Relaxed structures from a DFT study of these cases:
- N on O's site with added H near the interface of amorphous Al2O3 on amorphous InGaZnO4
- N on O's site near the interface of amorphous Al2O3 on amorphous InGaZnO4

They can include metastable forms and reference structures, such as a clean host or a free molecule. Learned potentials proposed many of the starting structures, and made any amorphous part.

A periodic cell (Al52Ga20HIn20NO157Zn20, charge +4, net moment 2 μB), relaxed in HSE06:
271
Lattice="11 0 0 0 11 0 0 0 25.6374" pbc="T T T"
Ga 8.409 3.681 0.041
O 0.366 10.214 0.16
O 7.559 9.55 0.302
In 2.542 3.895 0.416
Zn 3.583 0.44 0.589
O 5.723 7.195 0.632
Zn 6.939 0.355 0.776
O 9.177 5.242 0.841
Ga 5.759 5.297 0.909
In 3.624 7.571 1.021
In 9.456 9.288 1.027
O 5.82 3.226 1.129
O 1.448 7.863 1.097
In 0.066 6.204 1.162
O 3.881 5.311 1.339
O 9.016 2.57 1.449
Zn 10.917 2.76 1.455
O 3.373 9.867 1.679
O 3.296 2.102 1.831
Zn 1.446 9.82 1.782
O 1.012 4.252 2.153
O 0.741 1.137 2.367
Ga 5.117 2.159 2.399
O 9.522 7.6 2.414
O 5.924 0.521 2.498
Zn 8.419 5.835 2.542
O 8.91 10.677 2.6
O 6.391 5.576 2.757
O 4.271 7.596 3.057
Zn 8.52 2.993 3.183
Zn 4.457 4.897 3.204
Ga 2.232 1.691 3.315
Ga 10.438 0.286 3.37
O 0.915 6.657 3.406
O 0.445 9.65 3.493
In 4.298 9.796 3.532
Ga 10.622 7.929 3.846
O 9.129 4.625 3.863
Ga 1.173 4.834 3.915
O 4.798 3.048 3.972
Zn 2.649 7.236 4.059
In 6.192 7.249 4.139
O 6.146 9.285 4.185
In 7.354 10.965 4.199
O 2.987 0.334 4.352
O 7.574 2.08 4.484
O 3.041 5.327 4.491
O 1.793 2.981 4.556
O 10.321 1.299 4.841
O 3.045 8.766 5.146
O 7.908 6.903 5.198
Zn 1.517 9.948 5.167
Ga 6.048 2.528 5.347
O 0.216 4.899 5.528
Zn 0.092 2.91 5.619
O 10.633 8.049 5.627
H 4.343 6.103 5.658
O 5.789 0.746 5.798
In 8.971 5.173 5.818
O 8.453 10.23 5.845
In 3.302 3.723 5.88
O 5.037 6.675 6.029
Zn 3.81 0.548 6.183
O 5.317 3.827 6.387
In 8.767 8.257 6.689
In 9.904 0.472 6.77
Zn 0.444 6.55 6.785
O 0.801 10.614 6.778
In 3.846 8.152 7.04
O 3.225 2.116 7.165
O 10.261 2.549 7.303
O 7.812 4.325 7.39
Zn 6.05 5.248 7.414
O 4.337 10.154 7.393
O 9.599 6.362 7.469
N 2.733 5.025 7.596
O 1.8 7.748 7.59
In 6.589 10.688 7.602
O 7.017 8.621 7.729
O 1.541 5.027 7.893
Ga 0.864 9.329 8.06
O 8.489 0.502 8.29
O 6.092 1.752 8.54
Ga 4.313 2.232 8.646
In 8.067 2.552 8.564
O 10.137 8.924 8.551
Zn 8.712 5.483 8.97
In 0.21 2.994 9.092
O 4.284 8.153 9.115
O 5.897 5.914 9.17
Ga 4.036 10.03 9.313
O 0.105 0.95 9.54
O 2.034 9.605 9.463
O 3.652 0.826 9.646
In 6.397 8.032 9.638
O 9.344 3.793 9.724
Zn 2.171 7.54 9.661
O 5.933 10.191 9.748
O 4.376 3.449 10.077
Ga 9.971 7.893 10.111
Zn 1.8 0.359 10.244
O 1.685 3.746 10.168
O 8.295 7.014 10.188
Ga 4.675 5.258 10.39
O 0.429 6.841 10.419
In 9.492 0.175 10.521
Zn 6.15 1.005 10.528
O 8.004 1.621 10.651
O 3.183 6.374 10.798
Ga 2.962 2.895 11.262
O 9.741 9.307 11.318
In 1.254 5.277 11.679
O 2.184 1.357 11.812
In 9.067 2.969 11.85
O 3.414 9.357 11.867
O 5.444 5.896 11.974
Zn 7.531 6.343 12.014
Ga 4.234 7.504 11.999
O 5.902 8.434 12.031
O 5.276 1.216 12.224
O 10.87 3.741 12.325
O 10.097 1.004 12.52
O 2.972 4.195 12.501
O 8.067 4.621 12.507
Zn 4.966 10.334 12.533
Ga 0.882 1.21 13.051
Ga 9.81 8.884 13.125
O 8.297 7.761 13.261
Ga 2.281 9.093 13.339
O 0.551 8.222 13.409
Zn 4.399 4.898 13.498
O 3.27 7.347 13.53
Ga 5.99 2.015 13.68
O 0.766 5.546 13.73
O 7.863 2.201 13.767
Ga 6.684 8.445 13.817
O 1.452 10.697 13.92
O 5.892 3.801 14.062
Al 0.018 4.009 14.123
O 6.258 10.207 14.107
Al 7.723 4.111 14.152
O 0.771 2.418 14.38
O 9.509 9.977 14.568
Al 0.676 6.967 14.671
In 9.317 1.081 14.846
O 9.402 3.879 14.913
O 7.428 5.613 15.117
O 3.11 9.252 15.101
Al 3.649 7.53 15.347
O 5.738 7.637 15.276
O 5.341 1.472 15.362
O 4.13 5.711 15.362
O 10.196 7.241 15.568
Al 1.917 10.429 15.658
Al 6.189 10.959 15.706
O 3.038 3.405 15.786
O 1.981 6.812 15.799
Al 5.806 5.749 15.919
Al 9.826 8.98 16.018
Al 1.368 2.526 16.097
O 0.645 4.261 16.105
Al 2.438 5.061 16.073
Al 8.651 6.503 16.078
O 7.835 0.344 16.245
O 2.191 1 16.298
Al 4.593 2.801 16.367
O 8.203 8.264 16.38
O 0.437 9.661 16.394
O 10.483 1.894 16.546
Al 9.799 3.614 16.727
O 5.728 4.138 16.824
O 5.54 9.784 16.83
Al 6.527 8.254 16.964
O 8.069 2.856 17.274
O 8.94 5.192 17.257
O 3.966 7.693 17.289
O 6.653 6.425 17.434
Al 7.278 4.371 17.66
O 2.699 10.176 17.691
Al 7.914 1.197 17.793
O 2.503 5.23 17.84
Al 4.171 9.34 17.835
O 4.268 1.932 17.856
Al 2.621 1.064 18.113
O 1.524 2.588 18.071
Al 0.956 9.592 18.099
Al 2.722 6.899 18.3
Al 10.88 1.813 18.642
O 10.323 3.546 18.569
Al 1.161 4.329 18.644
O 1.383 7.977 18.622
O 10.204 9.111 18.637
O 6.493 0.579 18.656
O 6.773 8.543 18.738
O 9.318 0.855 18.804
O 0.858 0.222 18.863
O 0.137 5.761 19.019
Al 7.236 6.839 19.177
Al 9.465 5.077 19.302
Al 10.707 7.467 19.347
Al 5.08 1.54 19.385
O 7.483 4.756 19.38
O 8.96 6.856 19.415
O 4.559 9.389 19.619
Al 9.494 10.338 19.676
O 3.365 0.894 19.847
Al 6.404 10.014 19.773
O 3.507 6.771 19.891
O 1.97 4.258 20.295
O 5.884 2.872 20.371
O 5.978 6.444 20.369
O 0.493 1.933 20.529
O 8.009 10.183 20.53
Al 0.98 0.244 20.716
Al 6.125 4.685 20.746
Al 4.848 7.804 20.69
O 5.581 0.393 20.875
Al 3.803 10.503 20.927
Al 2.991 5.521 21.005
O 2.087 9.88 20.993
O 9.742 4.751 21.083
O 0.113 7.529 21.073
O 10.47 10.442 21.113
Al 1.394 3.067 21.445
O 6.175 8.82 21.465
O 4.401 4.638 21.649
Al 6.464 1.757 21.664
Al 1.704 8.188 21.79
Al 0.136 5.809 21.858
O 3.643 8.262 21.986
O 8.15 2.215 22.117
O 1.907 6.341 22.109
Al 7.61 9.542 22.108
Al 8.737 3.938 22.273
O 7.171 4.814 22.269
O 2.784 2.416 22.387
O 0.656 4.079 22.62
Al 10.545 10.118 22.829
O 3.955 10.903 22.761
O 0.946 0.497 22.874
Al 4.151 3.409 22.883
O 9.071 8.968 22.936
O 7.084 0.036 23.086
O 5.587 2.378 23.097
Al 2.606 0.878 23.243
O 0.788 8.865 23.288
O 10.22 6.011 23.384
Al 4.208 7.933 23.598
Al 8.347 1.292 23.653
Al 6.641 5.777 23.66
O 5.09 6.466 23.654
Al 9.398 7.453 23.85
Al 5.415 10.811 23.755
O 9.802 0.393 24.018
O 9.283 3.65 23.988
Al 10.989 4.267 24.201
O 7.675 7.139 24.233
O 5.431 9.12 24.254
Al 0.475 0.852 24.734
O 4.057 3.485 24.665
O 2.902 8.149 24.757
O 2.294 0.841 24.938
Al 5.725 2.653 24.979
O 6.727 4.593 25.037
Al 1.098 8.524 25.013
O 7.486 1.961 25.062
O 5.244 0.8 25.247
O 0.425 2.623 25.194
Al 6.633 8.237 25.205
O 1.086 5.176 25.274
O 10.315 7.87 25.319

A periodic cell (Al52Ga20HIn20NO157Zn20, charge +3, net moment 1 μB), relaxed in HSE06:
271
Lattice="11 0 0 0 11 0 0 0 25.6374" pbc="T T T"
O 0.298 10.092 0.144
Ga 8.401 3.654 0.201
O 7.551 9.507 0.253
In 2.634 3.899 0.522
Zn 3.602 0.458 0.61
Zn 6.902 0.289 0.691
O 5.688 7.199 0.668
Ga 5.786 5.301 0.965
In 3.56 7.521 1.023
In 9.429 9.18 0.989
O 5.83 3.176 1.144
In 10.981 6.115 1.147
O 1.37 7.763 1.087
O 9.06 5.192 1.156
O 3.914 5.306 1.399
O 9.145 2.521 1.505
Zn 0.035 2.647 1.48
O 3.292 9.814 1.603
O 3.322 2.116 1.774
Zn 1.4 9.802 1.773
O 1.016 4.241 2.137
O 5.725 0.274 2.328
O 0.817 1.052 2.403
O 9.602 7.575 2.393
Ga 5.334 2.068 2.477
O 8.901 10.624 2.499
O 6.381 5.502 2.783
Zn 8.463 5.818 2.919
O 4.233 7.642 3.015
Ga 10.4 0.274 3.314
Ga 2.343 1.736 3.315
Zn 8.761 2.836 3.321
Zn 4.57 4.718 3.31
In 4.285 9.798 3.42
O 0.912 6.602 3.5
O 0.422 9.662 3.509
O 7.089 2.031 3.711
Ga 10.658 7.93 3.845
Ga 1.281 4.802 3.895
O 4.561 2.84 3.991
Zn 2.702 7.157 4.112
In 6.089 7.258 4.055
In 7.347 10.908 4.069
O 3.032 0.327 4.333
O 9.386 4.345 4.335
O 6.083 9.301 4.255
O 3.099 5.25 4.417
O 1.618 2.924 4.514
O 9.928 1.468 4.614
O 8 6.848 4.756
Ga 6.044 2.614 5.15
O 2.989 8.763 5.102
Zn 1.571 10.032 5.12
Zn 10.732 3.179 5.449
O 6.263 4.332 5.625
O 10.612 8.034 5.627
O 8.586 10.186 5.607
O 5.993 0.893 5.815
O 0.827 4.869 5.85
In 8.261 5.094 5.919
H 4.66 5.994 5.857
O 5.076 6.862 5.919
Zn 3.962 0.632 6.065
In 2.742 3.918 6.101
In 9.859 0.531 6.619
In 8.762 8.265 6.579
Zn 0.286 6.516 6.721
O 0.726 10.626 6.701
O 3.472 2.217 7.025
In 3.787 8.156 6.955
O 10.291 2.546 7.224
O 9.37 6.268 7.321
O 4.362 10.186 7.283
O 1.712 7.674 7.533
N 3.932 4.83 7.574
Zn 5.864 4.846 7.641
O 7.034 8.665 7.599
In 6.545 10.722 7.584
O 7.677 4.234 7.776
Ga 0.798 9.294 7.957
O 8.433 0.515 8.111
O 3.366 5.493 8.535
O 10.095 8.861 8.491
O 6.043 1.749 8.638
Ga 4.279 2.293 8.681
In 8.05 2.445 8.701
Zn 8.609 5.475 9.042
O 4.251 8.166 9.01
In 0.146 2.929 9.08
Ga 4.005 10.038 9.194
O 6.004 5.937 9.283
O 2 9.592 9.345
Zn 2.138 7.484 9.547
In 6.381 8.01 9.477
O 3.582 0.816 9.552
O 0.047 0.913 9.587
O 5.903 10.152 9.693
O 9.354 3.749 9.79
O 1.638 3.837 10.011
Ga 9.939 7.91 10.092
Zn 1.79 0.298 10.226
O 4.35 3.459 10.155
O 8.274 7.061 10.189
Ga 4.516 5.372 10.268
O 0.364 6.81 10.336
Zn 6.104 0.95 10.542
O 8.014 1.529 10.713
In 9.56 0.171 10.75
O 3.067 6.498 10.894
Ga 2.855 2.987 11.206
O 9.776 9.268 11.378
O 2.105 1.423 11.725
In 1.191 5.356 11.665
In 9.041 3.02 11.862
O 5.332 5.918 11.946
O 3.364 9.405 11.885
Zn 7.375 6.361 11.963
Ga 4.191 7.544 12.034
O 5.853 8.46 12.12
O 5.276 1.184 12.242
O 10.872 3.753 12.307
O 2.848 4.23 12.501
O 8.029 4.669 12.494
O 10.108 1.044 12.648
Zn 4.95 10.315 12.574
Ga 0.929 1.27 13.08
Ga 9.777 8.819 13.196
O 8.258 7.73 13.284
Zn 4.354 4.901 13.437
Ga 2.264 9.114 13.362
O 0.544 8.249 13.46
O 3.233 7.388 13.572
Ga 5.973 2.03 13.678
O 0.693 5.604 13.727
O 7.845 2.234 13.765
Ga 6.667 8.455 13.855
O 1.479 10.749 13.927
O 5.857 3.821 14.035
Al 0.017 4.042 14.103
Al 7.698 4.141 14.14
O 6.271 10.224 14.145
O 0.867 2.512 14.364
O 9.488 9.953 14.612
Al 0.668 6.992 14.717
In 9.294 1.062 14.832
O 9.4 3.922 14.888
O 7.403 5.623 15.125
O 3.111 9.282 15.134
O 5.708 7.646 15.305
O 5.339 1.49 15.371
O 4.107 5.721 15.351
Al 3.637 7.55 15.365
O 10.191 7.27 15.619
Al 1.923 10.467 15.661
Al 6.183 10.977 15.731
O 3.039 3.421 15.811
O 1.974 6.822 15.839
Al 5.779 5.76 15.914
Al 1.366 2.552 16.1
O 0.648 4.286 16.14
Al 2.45 5.074 16.093
Al 8.635 6.519 16.072
Al 9.815 9.003 16.108
O 7.832 0.358 16.256
O 2.201 1.031 16.309
Al 4.59 2.813 16.375
O 8.172 8.268 16.389
O 0.455 9.696 16.384
O 10.473 1.908 16.47
Al 9.79 3.62 16.701
O 5.716 4.151 16.814
O 5.532 9.799 16.848
Al 6.5 8.254 16.978
O 8.923 5.202 17.247
O 8.055 2.88 17.264
O 3.955 7.707 17.311
O 6.624 6.427 17.441
Al 7.259 4.398 17.65
O 2.704 10.214 17.713
Al 7.912 1.226 17.79
Al 4.161 9.356 17.843
O 4.277 1.961 17.875
O 2.523 5.231 17.863
Al 2.633 1.095 18.123
O 1.512 2.591 18.086
Al 0.968 9.622 18.084
Al 2.701 6.909 18.308
O 10.313 3.541 18.535
O 10.161 9.117 18.528
O 6.49 0.602 18.641
Al 1.138 4.344 18.614
O 1.369 8.005 18.603
Al 10.885 1.826 18.697
O 6.746 8.545 18.749
O 9.318 0.87 18.791
O 0.839 0.22 18.882
O 0.113 5.784 18.913
Al 7.217 6.836 19.183
Al 9.452 5.084 19.251
Al 10.692 7.472 19.292
Al 5.101 1.579 19.406
O 7.463 4.797 19.368
O 8.948 6.873 19.398
O 4.546 9.412 19.627
Al 9.482 10.331 19.626
Al 6.389 10.04 19.761
O 3.367 0.939 19.858
O 3.46 6.786 19.914
O 1.895 4.281 20.313
O 5.916 2.907 20.383
O 5.957 6.463 20.388
O 0.471 1.917 20.536
O 8.003 10.186 20.498
Al 0.964 0.223 20.748
Al 4.823 7.818 20.704
Al 6.144 4.706 20.776
O 5.611 0.444 20.868
Al 3.798 10.543 20.902
O 9.783 4.699 20.978
Al 2.954 5.523 21.025
O 0.127 7.522 21.011
O 2.098 9.865 20.97
O 10.458 10.38 21.066
Al 1.345 3.068 21.455
O 6.135 8.865 21.473
Al 6.524 1.815 21.693
O 4.37 4.638 21.652
Al 0.067 5.803 21.816
Al 1.693 8.168 21.773
O 3.608 8.204 22.006
O 1.833 6.297 22.143
Al 7.581 9.586 22.087
O 8.189 2.333 22.201
O 7.185 4.866 22.296
O 2.736 2.434 22.429
Al 8.857 4.163 22.404
O 0.529 4.011 22.648
O 3.955 10.915 22.705
O 0.941 0.455 22.803
Al 10.5 10.063 22.783
Al 4.135 3.414 22.9
O 9.017 8.96 22.899
O 7.084 0.08 23.067
O 5.596 2.422 23.099
O 9.835 5.961 23.102
Al 2.592 0.849 23.227
O 0.75 8.829 23.265
Al 4.165 7.893 23.619
Al 8.382 1.347 23.679
Al 6.602 5.756 23.706
O 5.042 6.426 23.698
Al 5.401 10.803 23.711
Al 9.279 7.426 23.779
O 9.8 0.342 23.976
O 9.314 3.637 24.158
O 5.374 9.114 24.246
Al 0.085 3.881 24.3
O 7.596 7.142 24.255
Al 0.481 0.662 24.726
O 4.049 3.473 24.679
O 2.838 8.055 24.749
O 2.288 0.606 24.899
Al 5.726 2.643 24.995
Al 1.045 8.426 24.995
O 7.499 1.933 25.119
O 6.732 4.585 25.086
O 5.226 0.799 25.181
O 0.463 2.386 25.21
O 10.274 7.731 25.227
Al 6.564 8.226 25.212
O 1.016 5.004 25.281

A periodic cell (Al52Ga20HIn20NO157Zn20, charge +3, net moment 1 μB), relaxed in HSE06:
271
Lattice="11 0 0 0 11 0 0 0 25.6374" pbc="T T T"
Ga 8.438 3.627 0.098
O 0.416 10.187 0.134
O 7.613 9.56 0.251
In 2.604 3.881 0.478
Zn 3.627 0.428 0.611
O 5.756 7.208 0.616
Zn 7.073 0.39 0.759
O 9.245 5.189 0.818
Ga 5.799 5.304 0.889
In 3.67 7.613 1.033
In 9.495 9.262 1.002
O 5.847 3.242 1.088
O 1.482 7.859 1.104
In 0.106 6.181 1.156
O 3.931 5.33 1.325
O 9.03 2.558 1.548
Zn 10.943 2.665 1.482
O 3.404 9.861 1.706
O 3.355 2.098 1.826
Zn 1.471 9.851 1.821
O 1.089 4.117 2.167
O 9.467 7.557 2.347
O 6.057 0.56 2.429
O 0.832 1.035 2.374
Ga 5.195 2.158 2.37
Zn 8.473 5.685 2.538
O 8.969 10.709 2.477
O 6.46 5.584 2.718
O 4.287 7.591 3.053
Zn 4.511 4.871 3.189
Ga 2.296 1.688 3.333
O 0.827 6.556 3.326
Ga 10.482 0.212 3.378
Zn 8.782 2.793 3.425
O 0.41 9.568 3.497
In 4.195 9.74 3.656
Ga 10.534 7.855 3.786
O 4.898 3.072 3.91
O 9.28 4.563 3.885
Ga 1.198 4.767 3.916
Zn 2.608 7.16 3.941
In 6.305 7.279 4.043
In 7.372 10.929 4.069
O 6.124 9.302 4.162
O 3.065 0.366 4.343
O 3.045 5.3 4.377
O 10.241 1.523 4.622
O 7.56 1.986 4.606
O 1.868 2.965 4.611
O 8.103 6.961 5.041
O 2.927 8.648 5.117
Ga 5.962 2.46 5.336
O 8.799 10.095 5.387
H 4.511 6.118 5.483
Zn 1.194 9.411 5.466
O 0.348 4.902 5.635
O 10.736 7.974 5.574
Zn 0.248 2.893 5.694
O 5.601 0.714 5.808
In 9.088 5.226 5.796
O 5.236 6.646 5.851
In 3.219 3.939 6.072
Zn 3.578 0.583 6.223
In 9.776 0.572 6.501
O 5.268 3.717 6.455
In 8.821 8.321 6.596
O 0.665 10.725 6.764
Zn 0.514 6.551 6.921
In 3.687 7.935 7.014
O 3.073 2.212 7.239
O 10.294 2.539 7.295
O 7.819 4.41 7.3
Zn 6.021 5.271 7.266
N 3.004 5.739 7.251
O 4.133 10.07 7.332
O 9.611 6.444 7.481
O 7.022 8.7 7.547
In 6.343 10.714 7.537
O 1.575 8.099 7.568
O 8.207 0.66 7.768
O 1.999 5.62 8.1
Ga 0.716 9.639 8.244
In 7.962 2.581 8.404
O 9.995 9.082 8.636
O 6.005 1.819 8.653
Ga 4.225 2.264 8.674
Zn 8.648 5.51 8.909
In 0.113 2.897 9.143
O 5.858 5.912 9.061
O 4.238 8.126 9.092
Ga 3.923 9.987 9.234
In 6.358 8.028 9.413
Zn 2.017 7.428 9.486
O 3.63 0.801 9.642
O 1.969 9.632 9.592
O 5.871 10.153 9.643
O 0.12 0.867 9.665
O 9.203 3.768 9.65
O 4.246 3.541 10.054
O 1.565 3.813 10.116
O 8.19 7.05 10.134
Ga 9.861 7.935 10.097
Ga 4.59 5.357 10.29
Zn 1.88 0.338 10.442
O 0.289 6.839 10.381
Zn 6.158 0.939 10.484
O 8.083 1.475 10.59
O 3.094 6.451 10.779
In 9.628 0.158 10.856
Ga 2.854 3.033 11.241
O 9.712 9.235 11.441
In 1.172 5.365 11.635
In 8.889 3.033 11.739
O 2.198 1.478 11.892
O 5.377 5.936 11.888
O 3.37 9.416 11.933
Zn 7.399 6.404 11.963
Ga 4.174 7.566 11.967
O 5.848 8.466 12.116
O 5.348 1.187 12.206
O 10.746 3.726 12.174
O 2.862 4.308 12.501
O 8.018 4.695 12.495
Zn 4.981 10.33 12.556
O 10.15 1.028 12.734
Ga 0.96 1.277 13.194
Ga 9.777 8.769 13.232
O 8.239 7.702 13.309
Ga 2.267 9.096 13.397
Zn 4.358 4.956 13.458
O 3.275 7.34 13.541
O 0.559 8.211 13.471
Ga 5.969 2.037 13.673
O 7.848 2.249 13.74
O 0.613 5.551 13.694
Al 10.886 3.999 13.918
Ga 6.644 8.445 13.859
O 5.853 3.832 14.009
O 1.472 10.728 13.99
Al 7.697 4.145 14.14
O 6.272 10.218 14.151
O 0.899 2.642 14.366
O 9.485 9.916 14.627
Al 0.658 6.929 14.702
In 9.271 1.034 14.826
O 9.41 3.956 14.897
O 7.399 5.606 15.142
O 3.094 9.234 15.145
O 5.715 7.636 15.32
O 5.341 1.487 15.364
O 4.131 5.701 15.378
Al 3.649 7.516 15.361
O 10.19 7.234 15.604
Al 1.925 10.426 15.729
Al 6.18 10.969 15.737
O 3.034 3.405 15.848
O 1.979 6.764 15.793
Al 5.793 5.74 15.955
Al 1.336 2.552 16.134
Al 2.481 5.057 16.145
Al 8.644 6.483 16.089
Al 9.823 8.965 16.104
O 7.83 0.337 16.262
O 2.169 1.021 16.321
O 10.466 1.907 16.396
Al 4.587 2.788 16.398
O 0.677 4.277 16.45
O 8.194 8.234 16.421
O 0.44 9.658 16.438
Al 9.807 3.601 16.73
O 5.728 4.118 16.835
O 5.535 9.788 16.856
Al 6.514 8.243 16.99
O 8.067 2.84 17.258
O 8.921 5.173 17.266
O 3.955 7.7 17.309
O 6.627 6.411 17.465
Al 7.28 4.348 17.671
O 2.694 10.186 17.698
Al 7.937 1.192 17.807
O 4.273 1.904 17.878
O 2.597 5.241 17.9
Al 4.168 9.345 17.858
Al 2.617 1.062 18.147
O 1.502 2.537 18.147
Al 0.958 9.588 18.142
Al 2.745 6.908 18.353
Al 1.122 4.348 18.5
O 10.272 3.494 18.603
O 1.393 7.974 18.647
O 10.191 9.084 18.628
O 6.514 0.572 18.665
O 9.349 0.844 18.807
Al 10.906 1.822 18.822
O 6.779 8.532 18.756
O 0.855 0.193 18.942
O 0.102 5.76 18.922
Al 7.238 6.825 19.194
Al 9.465 5.056 19.31
Al 5.095 1.52 19.409
O 7.486 4.735 19.39
Al 10.707 7.437 19.352
O 8.956 6.839 19.45
O 4.569 9.379 19.632
Al 9.52 10.324 19.685
Al 6.421 10.002 19.789
O 3.376 0.875 19.874
O 3.513 6.789 19.937
O 1.903 4.291 20.275
O 5.903 2.851 20.38
O 5.986 6.428 20.385
O 8.032 10.183 20.533
O 0.483 1.904 20.61
Al 4.871 7.794 20.72
Al 1.002 0.21 20.807
Al 6.138 4.666 20.757
O 5.602 0.378 20.88
Al 2.985 5.499 20.999
O 2.109 9.836 20.998
Al 3.818 10.478 20.952
O 9.785 4.73 21.08
O 0.153 7.472 21.069
O 10.482 10.396 21.134
Al 1.41 3.083 21.442
O 6.206 8.818 21.463
O 4.403 4.617 21.626
Al 6.498 1.736 21.678
Al 1.735 8.155 21.803
Al 0.168 5.771 21.895
O 3.675 8.268 22.008
O 8.185 2.219 22.095
O 1.941 6.316 22.15
Al 7.634 9.549 22.118
Al 8.773 3.945 22.285
O 7.201 4.81 22.265
O 2.805 2.419 22.375
O 0.675 4.051 22.655
Al 10.557 10.07 22.848
O 3.988 10.908 22.768
O 1.005 0.453 22.857
Al 4.17 3.412 22.886
O 9.085 8.941 22.942
O 7.116 0.063 23.072
O 5.619 2.392 23.093
Al 2.649 0.891 23.257
O 0.808 8.827 23.29
O 10.196 5.963 23.381
Al 8.416 1.334 23.645
O 5.12 6.447 23.629
Al 4.245 7.92 23.612
Al 6.676 5.769 23.663
Al 5.451 10.813 23.766
Al 9.419 7.422 23.855
O 9.841 0.372 23.996
O 9.297 3.569 23.995
Al 0.011 4.166 24.248
O 7.698 7.132 24.235
O 5.474 9.115 24.236
Al 0.513 0.804 24.741
O 4.073 3.478 24.66
O 2.94 8.153 24.76
O 2.331 0.839 24.945
Al 5.745 2.647 24.973
O 6.778 4.593 25.028
Al 1.138 8.517 25.026
O 7.53 1.949 25.07
O 5.272 0.806 25.237
O 0.399 2.55 25.203
Al 6.675 8.246 25.201
O 1.108 5.106 25.296
O 10.358 7.84 25.306
